Simulation summary

Q: What does PBE give for huntite-type B$_{4}$Ga$_{3}$GdO$_{12}$?
A: The calculated band gap is 2.7 eV.

Q: What does r²SCAN+rVV10 give for ordered Sn$_{0.5}$Ge$_{0.5}$Te (Pmn2$_{1}$) (remark: doubtful: it includes the strain energy of another functional's geometry)?
A: The formation energy is -0.1 eV/atom.

Task: estimate the r²SCAN result for Pb3Si (R3m).
Answer: formation energy 0.3 eV/atom

Task: estimate the PET-OMAD-S (machine-learned potential) result for SnZn6SeTe6 (Cm).
Answer: volume 27 Å³/atom